Simulation summary

| Formula | Case | Functional | Remark | net per-cycle N growth at 300 °C [atoms/nm²] | net per-cycle Ti growth at 300 °C [atoms/nm²] | net per-cycle N growth at 400 °C [atoms/nm²] | net per-cycle Ti growth at 400 °C [atoms/nm²] |
|---|---|---|---|---|---|---|---|
| thermal ALD of TiN on N/Ti-terminated TiN(100) using Ti(C6H6)2, NH3 and H2 in sequence | doses: 10 Pa for 2 s then 100 Pa for 10 s then 100 Pa for 10 s, with 5 s purges | a mean-field microkinetic model on r2SCAN+rVV10//rev-vdW-DF2 (worse than guessing on published processes) | this model missed its lab check; the model lacks some of a nitride's states, so a lack of growth may be false; growth from the precursor alone may be false; the model has no sink for the precursor's carbon, so any that stays limits growth; self-limited growth | 0.51 | 0.51 | 1.2 | 1.2 |